formula & symmetry & system & method & remark & result \\
\hline
protactinium dicarbide & I4/mmm & - & r2SCAN & - & density 10.58 g/cm3; signed distance to the hull of all other phases (positive above) 17 meV atom⁻¹; cohesive energy per atom 7.58 eV/atom; total DOS at the Fermi energy 0.79 per eV per atom \\
AuSr$_{2}$P & Fm$\bar{3}$m & - & HSE06 & - & enthalpy of formation -0.9 eV/atom \\
cadmium metatantalate & Pmn2$_{1}$ & - & r2SCANh & - & volume per atom 13 Å3/atom \\
Cu$_{2}$PdTe & I4/mmm & - & r2SCAN & - & bulk elastic modulus 30 GPa \\
PtSrH$_{4}$ & I4/mcm & - & r2SCAN & - & high-frequency dielectric constant ε$_{∞}$ (r2SCAN) 4.87 \\
CoMnTiGe & F$\bar{4}$3m & - & r2SCAN & - & magnetic moment 0.0 μB/atom \\
Pd$_{6}$Ti$_{3}$CaSr$_{2}$Sb$_{6}$ & P3m1 & - & r2SCAN & - & shear modulus 33 GPa; elastic modulus 88 GPa \\
zirconium germanate & Cmmm & - & HSE06 & - & calculated min. direct gap 3.13 eV; calculated E$_{g}$ (with SOC) 3.13 eV; density 5.71 g/cm3; signed distance to the hull of all other phases (positive above) 136 meV atom⁻¹ \\
DyNaS$_{2}$ & R$\bar{3}$m & - & r2SCAN+rVV10 & 4f moments left out & magnetic moment 0.0 μB/atom \\
AuYO$_{2}$ & P2/c & wavelength: 193 & HSE06 with independent particles, at long wavelengths & - & zero-frequency refractive index n(0) from HSE06 bands in the IPA 2.28; zero-frequency IPA birefringence from the HSE06 band structure 0.335 \\
Ag$_{2}$Ge$_{2}$Sb$_{2}$Se$_{5}$S & P2$_{1}$ & - & r2SCAN with the gap of HSE06, with independent particles & - & largest principal refractive index at 1550 nm 3.67 \\
ScV$_{4}$C$_{4}$H & I4/m & - & r2SCAN & - & volume per atom 10 Å3/atom \\
MoW$_{3}$Hg$_{2}$Se$_{8}$ & P$\bar{3}$m1 & - & r2SCAN+rVV10 & - & density 9.15 g/cm3; signed distance to the hull of all other phases (positive above) 13 meV atom⁻¹; cohesive energy per atom 4.40 eV/atom \\
Ga$_{2}$NiMgCu$_{4}$S$_{8}$ & I$\bar{4}$m2 & wavelength: 555, thickness: 200 & r2SCAN, from the optical spectrum & - & free-carrier plasma frequency ω$_{p}$ 1.45 eV \\
HfTa2Fe3Sb3 & Imm2 & - & r2SCAN & - & volume per atom 18 Å3/atom \\
NbZrPbAgO$_{6}$ & R3 & - & r2SCAN, static, by perturbation theory & - & static SHG coefficient d for parallel polarizations in the optimal direction 11.19 pm/V; zero-frequency second-order non-linear optical coefficient d of the powder 6.84 pm/V \\